Calculations on PtFeB₂ (Pmc2₁) with PET-OMat-S (machine-learned potential) yield a V/N of 9.5 Å^3/atom.
Calculations on HfNbVTiSi8 (Cm) (1 + 1 superlattice) with GGA-PBEsol yield an average distance between Nb and its 10 nearest neighbours of 2.678 Å and an average distance between V and its 10 nearest neighbours of 2.622 Å.
Calculations on NbTaHf₂C₂N₂ (R3m) (2 + 2 superlattice) with PET-OMat-S (machine-learned potential) yield a formation enthalpy of -1.15 eV per atom.
With LDA (VWN), we obtain for MnSSe (P2/m) a magnetic moment per atom of 0.88 Bohr magnetons per atom.